DFT results

## Nb₃HfN₄ [Imm2, #44], under biaxial strain of +2% in the (100) plane
PBE results
density of states within about 0.2 eV of the Fermi level: 0.359 states/eV per atom
energy relative to the unstrained cell: 16.57 meV/atom
mean in-plane stress, positive in tension: 11.67 GPa

## Al₂TlKH₈ [Cmmm, #65]
vdW-DF-cx results
remark: doubtful
hole mass (harmonic mean over directions): 0.666 m_e